At the RPBE on r2SCAN geometries level, the recoil ejection of H from the surface of free-OH-terminated a-SiO₂, reconstructed, then dosed with HCl at 2.8 nm⁻² (kick along the outward normal to the H atom and not to its ligands, which has 1 H-Cl bond to the surface or its ligands and lies 0.90 Å below the highest atom, 1.45 nm² cell at 0 K) (remark: not checked against measurements; a learned potential made the glass) shows an energy cost of removing a neutral hydrogen atom with all atomic positions fixed of 4.43 eV.
According to r2SCAN, Zn_i near the amorphous SiO₂/amorphous InGaZnO₄ interface, model 2 (d = 0.7 Å from interface 1 into a-SiO₂, bonding: 4 O (q = +2), 4 O (q = 0)) (remark: one site in one model; a metastable level in HSE06; includes a wider rearrangement of the stack; not converged with the cell's size; the same calculation in HSE06 missed its lab check) has a thermodynamic transition level ε(+1/0) relative to the valence band maximum of amorphous InGaZnO₄ of 1.15 eV.
According to PBEsol (partly with r2SCAN force constants) + T-matrix and Boltzmann transport, a lanthanum dopant on a tin site in rutile SnO₂ in P4₂/mnm, #136 (q = -1, defect density 1×10²⁰ cm⁻³, without phonon-carrier scattering) (remark: the same calculation in r2SCAN missed its lab check on dopants that give free carriers) has an average phonon-defect scattering rate at 1.5 THz due to the mass difference only of 0.032 ns⁻¹, an average phonon-defect scattering rate at 2 THz due to the mass difference only of 0.14 ns⁻¹, an average phonon-defect scattering rate at 3 THz due to the mass difference only of 2.2 ns⁻¹, an average phonon-defect scattering rate at 4 THz due to the mass difference only of 2.2 ns⁻¹, an average phonon-defect scattering rate at 6 THz due to the mass difference only of 1.6 ns⁻¹ and an average phonon-defect scattering rate at 8 THz due to the mass difference only of 3.0 ns⁻¹.
According to optB86b-vdW on r2SCAN geometries, Cd on W's site in W2C in P-31m (remark: not checked against measurements) has a solution energy of Cd relative to bulk Cd and bulk W of 2.64 eV.
According to ωB97M-V/SMD//B3LYP-D4, the aqueous reaction CH3C(O)OOH + Ge(GeH3)3(OGeH3) → CH3COOH + Ge(GeH3)2(OGeH3)2 (undissociated molecules at 1 mol/L in pure water, no explicit solvent) (remark: checked against only a few measurements) has a reaction Gibbs energy Δ_rG at 25 °C of -369.2 kJ mol⁻¹ and an electronic reaction energy of -374.0 kJ mol⁻¹.
According to PBEsol on r2SCAN geometries, a lithium dopant on a niobium site in NbC in Fm3̄m, #225 (remark: not checked against measurements; the ideal crystal is unstable in this method; may not be converged with the cell's size) has a solution energy of Li relative to bulk Li and bulk Nb of 2.36 eV.
At the rev-vdW-DF2 level, the band of the rock of CH3 bonded to Ga (2 modes per cell) at the reacting site after the step AlMe2* → AlMe* + Me* (earlier: AlMe3 monomer dissociates at its bond to Me) on clean amorphous InGaZnO₄ surface (A_cell = 1.2 nm²) (remark: such values missed their lab check in r2SCAN+rVV10; one small patch, and a learned potential made the glass; the product may have lower forms) shows a harmonic freq. (intensity-weighted avg.) of 750 cm⁻¹.
At the PBEsol level, InAs in F4̄3m, #216 ([100] tensile test at a constant confining pressure of 4 GPa, other stresses relaxed, stress and strain measured from the hydrostatically compressed state) (remark: past the first instability in r2SCAN) shows a true axial stress σ_t under 22.5% tensile strain of 13.0 GPa, a true axial stress σ_t under 25% tensile strain of 13.7 GPa, a true axial stress σ_t under 27.5% tensile strain of 14.2 GPa and a true axial stress σ_t under 30% tensile strain of 13.8 GPa.
According to DD-r2SCAN, an arsenic dopant on an oxygen site in bixbyite In₂O₃ (net magnetization 0 μB (q = +3), 1 μB (q = +2), metastable geometry for q = +3) (remark: it has rearranged away from the named sites; a lower electronic state was found; one charge is never the lowest (negative U); one vibration describes it poorly; the host also self-traps holes; such barriers missed their lab check, and real ones can be far lower) has a classical activation energy for hole capture at charge +2, from the CC diagram of 0.02 eV.
According to HSE06, near-interfacial oxygen vacancy in the GeO₂/Ge(111) system (0.6 Å from interface 1 in a-GeO₂, coordinated by 2 Ge) (remark: one site in one model) has a total spin magnetic moment (q = -2) of 0.00 μB and a minimum Ge–Ge distance across the vacancy (q = -2) of 2.69 angstrom.
At the PBEsol level, an adsorbed Ag monomer on ML 1T-SnS₂ (before reaction with the surface) (remark: the same calculation in r2SCAN+rVV10 missed its lab check) shows an E_bind vs. free atom (> 0 if bound) of 1.94 eV.
At the r2SCAN+rVV10 level, the tetragonal P42/nmc phase of ZrO₂ with Al (6.25% of cation sites) and Si (3.12% of cation sites), charge-balanced by vacancies on 1.56% of the O sublattice (no applied stress, one SQS realization with cell contents Zr₂₉Al₂SiO₆₃) shows a mean bond length around Si of 1.662 angstrom.
According to PBEsol ΔSCF on HSE06 geometries, an N atom (bonded to 1 H at 1.03 Å and 3 Si at 1.91 to 1.95 Å; bonded to the added H; 0.8 Å into the 4H-SiC from the interface at the C face (000-1) of 4H-SiC) at interstitial H (charge +1; 0.2 Å into the amorphous SiO2 from the interface at the C face (000-1) of 4H-SiC) in a stack of nitrided SiO₂ layer on the basal faces of 4H-SiC (remark: atoms' shifts narrowly missed their lab check; one small model of the interface) has a N 1s binding energy shift with respect to the same atom without the defect of 2.52 eV, an initial-state component of the N 1s CLS vs. the same atom in the defect-free cell of 2.36 eV and a N 1s chemical shift due to final-state effects, relative to the same atom in the defect-free system of 0.16 eV.
At the HSE06 level, a Si vacancy with added H near the interface of HfSiO₄ on Si(001) (3.1 Å inside the Si from interface 1, where its top (001) surface meets HfSiO₄) (remark: one site in one model) shows a total spin magnetic moment (q = -1) of 0.00 μB, a shortest bond length of the H atom, to Si, charge state -1 of 1.488 angstrom and an atomic charge of H in the intrinsic atomic orbital basis, charge state -1 of -0.11 e.
According to ωB97X-D3(BJ), gaseous VCl3(NiPr2) (name: trichloro(diisopropylamido)vanadium) has a Hirshfeld partial charge on vanadium of 0.34 e, a lowest Hirshfeld (stockholder) charge at any one chlorine centre of -0.18 e, a most positive Hirshfeld charge on a single Cl atom of -0.14 e, a Hirshfeld fragment charge, NiPr₂ of 0.16 e, a spin population (Hirshfeld) of the vanadium atom of 1.07 and a minimum Hirshfeld spin population on any Cl atom of 0.02.
According to r2SCAN+rVV10, an adsorbed iron cluster of 4 atoms on single-layer WS₂ (lowest total energy among the structures sampled, no cluster-surface reaction) (remark: this method missed its lab check; rests on an intact structure that is metastable against reacting with the surface) has a dissociation energy for loss of one atom as an isolated adatom of 1.79 eV and a fragmentation energy into adsorbed clusters of 2 and 2 atoms of 2.64 eV.